Computed values

We ran r2SCAN ΔSCF on r2SCAN+rVV10 geometries on a surface Hf atom (bonded to 6 O, and to Cl of the adsorbate; 1.5 Å below the adsorbate-free surface's top heavy atom; one of 2 alike) beside reacted WCl6 (split into Cl5W (on Hf and O) and Cl (on Hf)) on hydroxylated m-HfO₂(1̄11) slab with 2.3 singly coordinated and 2.3 bridge-bonded OH groups per nm² of surface (surface concentration Γ = 0.76 nm⁻²) (remark: its lab check passed, but had no case like this; its calibration, in a metal, may not carry over; other products may be lower; less sure for a transition metal in a compound) and found that its core-level Hf 4f7/2 binding energy (from the vacuum level of the adsorbate-free surface, calibrated to one measured line) is 21.39 eV.